CdHg2Zn3Te6 [No. 156]; DFT-PBEsol; Voigt–Reuss–Hill shear modulus: 17.43 GPa; E_VRH: 46.29 GPa; single-crystal elastic constant C11: 70.40 GPa; single-crystal elastic constant C12: 32.10 GPa; single-crystal elastic constant C13: 29.53 GPa; single-crystal elastic constant C33: 81.61 GPa
SnB2TiS6 [No. 148]; DFT (r2SCAN); lowest Γ-point phonon frequency excluding acoustic modes (imaginary reported as negative): 45.78 cm-1
Sr2HfO4 [No. 55], ε_biax = +3% in the (001) plane; N12-SX; theoretical direct gap Eg,dir: 5.178 eV
MgAgZn2 [No. 123], in the MgPdZn2 lattice; hybrid DFT (HSE06); average DOS within approximately ±0.2 eV of the Fermi level: 0.254 states/eV per atom; mean Fermi speed: 12.65 10⁵ m/s